Calculated properties

formula & symmetry & case & method & avg. NN distance r_NN [angstrom] & average Ti-site bond length (13 nearest neighbors) [angstrom] \\
\hline
cubic TiSi (titanium monosilicide) & P213 & using the MnSi cell parameters & DFT-r2SCAN & 2.402 & 2.609 \\